Simulation summary

| crystal | symmetry | case | theory | remark | anisotropic part (A∥ − A_iso)/2 of the ⁶³Cu hyperfine interaction [MHz] |
|---|---|---|---|---|---|
| rutile SnO2 | P42/mnm | Cu on Sn's site, charge 0, spin 3/2, about C2v symmetry, nucleus: Cu with 6 O at 1.92 to 2.08 Å, part of the defect and with the most spin | DD-PBE0 on HSE06 geometries | transition-metal guests' couplings missed their lab check; the ground state is unsure; the orbital term is left out, and may be large | -12.6 |